Computed values

1. Sb2Se3 (diantimony triselenide), germanium dopant on an antimony site (6-fold site) in a sheet, x_Ge = 12.5%: DFT-PBE (remark: doubtful) net spin moment of the cell 0.333 μB, largest spin moment on one atom 0.056 μB